First-principles data

CdZn5Se3Te3 in P3m1 was studied in HISS+SOC, where its calculated smallest direct gap equals 0.987 eV.
Cu2SiS3 in Cmc21 was studied in r2SCAN meta-GGA (remark: without LO-TO splitting), where its highest zone-center phonon equals 553 cm-1.